Crystal & Space group & Method & V_MLIP (MLIP-relaxed geometry, not DFT-relaxed) [Å³/atom] & MLIP formation energy (MLIP-relaxed structure, no DFT relaxation) [eV atom⁻¹] & MLP-predicted formation energy with respect to competing phases for a structure relaxed by the MLP only, without DFT [meV/atom] \\
\hline
MoTc2Si & P4/mmm & a learned potential, on a structure that the potential relaxed and DFT didn't & 13.82 & -0.234 & 76 \\
HfTa4Sb4 & I4/m & a learned potential, on a structure that the potential relaxed and DFT didn't & 21.07 & -0.273 & 89 \\
Ti7Mo2N10 & P63mc & a learned potential, on a structure that the potential relaxed and DFT didn't & 9.76 & -1.286 & 151 \\
Tm6Ni16Ga7 & Fm-3m & a learned potential, on a structure that the potential relaxed and DFT didn't & 14.39 & -0.583 & -9 \\
KNi2SiAs & P4/nmm & a learned potential, on a structure that the potential relaxed and DFT didn't & 18.77 & -0.259 & 280 \\
Ca9In10Si12O48 & F222 & a learned potential, on a structure that the potential relaxed and DFT didn't & 11.56 & -2.901 & 38 \\
CsSc2OsS2 & P-3m1 & a learned potential, on a structure that the potential relaxed and DFT didn't & 22.15 & -1.046 & 416 \\
NaY7Ag2Si6As4 & R3m & a learned potential, on a structure that the potential relaxed and DFT didn't & 21.66 & -0.930 & 77 \\
CdSe3I2 & P-1 & a learned potential, on a structure that the potential relaxed and DFT didn't & 33.65 & -0.305 & 49 \\
PdPtCdBi & Cmcm & a learned potential, on a structure that the potential relaxed and DFT didn't & 18.80 & -0.290 & 52 \\
Co18Ge17B & Imm2 & a learned potential, on a structure that the potential relaxed and DFT didn't & 13.43 & -0.167 & 65 \\
Mo2PtN & P63/mmc & a learned potential, on a structure that the potential relaxed and DFT didn't & 12.55 & -0.280 & 127 \\
Pt3P & P2221 & a learned potential, on a structure that the potential relaxed and DFT didn't & 15.75 & -0.165 & 153 \\
Zr3Si2Se3 & I4/mmm & a learned potential, on a structure that the potential relaxed and DFT didn't & 19.82 & -1.191 & 121 \\
TiRe4Si & Cmmm & a learned potential, on a structure that the potential relaxed and DFT didn't & 14.62 & -0.028 & 325 \\
Hf13Mo3N16 & Pm-3m & a learned potential, on a structure that the potential relaxed and DFT didn't & 11.28 & -1.570 & 85 \\